Calculated properties

Q: What does r²SCAN+rVV10 give for Sc2BiF3 (No. 99)?
A: The formation energy is -3.05 eV/atom.